Simulation summary

CdCl2 in R-3m, +4.5% [1-100]/[0001] shear strain
functional: rev-vdW-DF2
remark: without LO-TO splitting
highest zone-center phonon: 224 cm-1

AgTa in Cmmm
functional: MACE-MPA-0 (machine-learned potential)
volume: 17.5 Å³/atom

SnGeInSb3Te8 in Pm
functional: SCAN
remark: doubtful: it includes the strain energy of another functional's geometry
formation energy: -0.04 eV/atom

TiHfPbSrO6 in Pmmm, (001) biaxial strain, ε = +3%
functional: PBEsol
hole mass (harmonic mean over directions): 0.480 m_e
energy relative to the unstrained cell: 22.23 meV/atom
mean in-plane stress, positive in tension: 9.050 GPa